Simulation summary

At the B3LYP-D4/C-PCM with 12 explicit outer waters level, the [Co(C2H8N2)2(H2O)2]³⁺ complex in water (octahedral, singlet, ligand bound by 4 amine N; ligand, in any protonation state: ethylenediamine) shows a mean bond length from Co to the ligand's amine N of 1.958 Å, a mean bond length from Co to water of 1.948 Å, a number of hydrogen bonds donated to the outer waters of 7 and a number of hydrogen bonds accepted from the outer waters of 0.00.